Calculated properties

## amorphous In-Ga-Zn-O (In:Ga:Zn = 3:1:1), O atom (bonded to 2 In and 2 Zn; to 2 In and 1 Zn without the defect; 2.61 Å from the defect) at an O vacancy (charge 0; the missing O was bonded to 2 In and 2 Zn; nearest metals Zn at 1.5 Å, In at 1.9 Å, In at 2.3 Å, Zn at 2.3 Å and Zn at 3.5 Å)
LAK on r2SCAN geometries results
remark: such values missed their lab check; a learned potential made the glass; it may ionize in a larger cell
NQCC C_Q for ¹⁷O: 3.12 MHz

## transfer of one hydrogen atom from CH₃CH₂I* to the surface, leaving CH₂CH₂I*, on Ru(0001) initially covered with 1.9 Cp rings/nm², slab cell with a surface area of 1.59 nm²
optB88-vdW//rev-vdW-DF2 results
remark: the same calculation in rev-vdW-DF2 missed its lab check on clean surfaces' barriers; the saddle is mainly another motion than the bond's breaking; a reactant or product has no intact minimum; further bonds break past the saddle
activation barrier relative to the adsorbed reactant: 0.15 eV

## reactant adduct in the vapor-phase ligand-exchange step MoF₅ + AlH(CH₃)₂ → MoHF₄ + Al(CH₃)₂F, doublet state
PBE0-D3(BJ)//ωB97X-D3(BJ) results
remark: not checked against measurements
relative enthalpy at 298 K (vs. separated reactants): -127.9 kJ mol⁻¹

## gaseous CaF, name: calcium monofluoride
binary-encounter-Bethe (BEB) theory on G0W0 levels//ωB97X-D3(BJ) results
remark: not checked against measurements
electron energy at the peak of the ionisation cross section: 48 eV